Calculated properties

a C dangling bond (backed by three Si) with added F near the interface of SiO2 on the polar faces of 4H-SiC, 0.9 Å into the 4H-SiC from interface 2, the C face, (000-1), of 4H-SiC against SiO2 / DFT-r2SCAN (remark: one site in one model; the site was built around H, so may be tight; a lower structure may be missing; not checked against measurements) / passivation reaction energy (negative if exothermic) exchanging atoms with F2 molecules (Fermi level at mid-gap of 4H-SiC) -2.80 eV / passivation reaction energy (negative if exothermic) from HF, releasing 1/2 H2 (Fermi level at mid-gap of 4H-SiC) 0.01 eV
terbium-doped tetragonal Hf0.5Zr0.5O2 (space group P42/nmc) with Tb on 12.5% of its cation sites and compensating vacancies on 3.12% of its O sites, unstressed, disorder represented by a single Hf14Zr14Tb4O62 quasirandom cell / r²SCAN+rVV10 (remark: the tetragonal cell is distorted, and is tetragonal only on average; nearer to cubic than to tetragonal) / density 8.310 g/cm³ / effective polar phonon frequency 254 cm-1
bare Mo(110), C atom (in C2H6Ga; bonded to 3 H and Ga) of the adsorbed product of the step GaMe3 → GaMe2* + Me*, coverage 0.89 per nm² / RPBE ΔSCF on r²SCAN+rVV10 geometries (remark: its lab check passed, but had no case like this; the product may have lower forms) / core-level C 1s binding energy (from the Fermi level, calibrated to one measured line) 283.53 eV
OsAl [Pm-3m], Os on Al's site paired with one Al vacancy / DFT-PBEsol (remark: not checked against measurements; its lowest form is Os vacancy plus 2 × Os on Al's site) / binding energy (positive if they attract) (Os vacancy and 2 × Os on Al's site) 1.52 eV
oxygen vacancy in amorphous In–Ga–Zn–O (In:Ga:Zn = 2:1:2), model 5 (161 atoms/cell) / r²SCAN + transition-state theory (remark: a learned potential made the glass; not checked against measurements; corrected for the glass's own relaxation) / log10 of the defect's diffusivity in cm²/s (at 100 °C, Fermi level at the conduction band minimum, with trapping at charge 0) -23.2 / log10 of the defect's diffusivity in cm²/s (at 200 °C, Fermi level at the conduction band minimum, with trapping at charge 0) -18.9 / log10 of the defect's diffusivity in cm²/s (at 300 °C, Fermi level at the conduction band minimum, with trapping at charge 0) -16.2 / log10 of the defect's diffusivity in cm²/s (at 400 °C, Fermi level at the conduction band minimum, with trapping at charge 0) -14.2
FeSi-type RuSi [P213], tantalum interstitial defect (Ta_i), Δμi = 0 for all elements, relative to the elemental phases / rev-vdW-DF2 with HSE06 band edges (remark: an unsure finite-size correction; a lower state may be missing; the guest may have taken a host atom's site; not checked against measurements) / formation energy with Fermi level in mid gap 5.70 eV / most stable charge with Fermi level in mid gap 1 e
fluorinated rutile TiO2(110), with 5.2 terminal F and 5.2 bridging F per nm², band of the skeletal bend at Ti bonded to two F and four O (mixed with the symmetric Ti-F stretch of F bonded to two Ti; motion of the slab's own bonds; 3 modes per cell), cell area 1.1 nm² / rev-vdW-DF2 (remark: such values missed their lab check in r2SCAN+rVV10; one of several forms of this termination; less sure, as it couples to atoms that were held) / harmonic wavenumber (intensity-weighted mean) 527 cm-1
4H-SiC, bismuth on the silicon site (BiSi), 4H structure, h site of the Si sublattice, defect charge +1, 1 × 10^20 defects per cm³, scattering by free carriers omitted, mean over directions / r²SCAN + T-matrix and Boltzmann transport (remark: this method missed its lab check on dopants that give free carriers) / lattice thermal conductivity at 300 K (with only the defect's mass change) 134 W/(m K)
HfZrO4 [Pc], cobalt on the hafnium site (CoHf), total spin moment of 3 μB in the -2 charge state and 2 μB in the -3 charge state / HISS (remark: a lower electronic state was found; such values missed their lab check) / vertical photoionization energy (electron release from charge -3) 1.50 eV
amorphous SiO2 with 4.1 OH per nm², 1-hexene adsorbed, 1.45 nm² cell / ωB97M-V//r²SCAN+rVV10 (remark: not checked against measurements; one patch of a glass that a learned potential made; the slab has a lower form) / molecular adsorption energy (negative if bound) -0.85 eV
bare Au(111), ordered monolayer of the thiol C18H38S (R-SH → RS* + ½ H2, R = octadecyl), 4.58 molecules per nm², 1 per cell / rev-vdW-DF2 (remark: not checked against measurements; without the metal adatoms that real thiolates bind; without the herringbone reconstruction) / reaction energy per molecule (from the uncoated surface and the gas, negative if favourable) -2.03 eV / reaction energy per area (from the uncoated surface and the gas, negative if favourable) -9.3 eV/nm²
clean W(110) surface, reaction Hf(NMe2)4 → Hf(NMe2)3* + NMe2* (Hf(NMe2)4 = tetrakis(dimethylamido)hafnium) at a full inhibitor layer of isopropanol (bound by iPrOH → C3H7O* + ½ H2; 4.0 per nm²), less one molecule per cell,, 1.48 nm² supercell / rev-vdW-DF2//r²SCAN+rVV10 (remark: not checked against measurements; a product has no bond to the surface, and might desorb; includes a rearrangement of the surface; the inhibitors move aside, over an unknown barrier) / reaction energy (from the separated reactants to the adsorbed products) -1.00 eV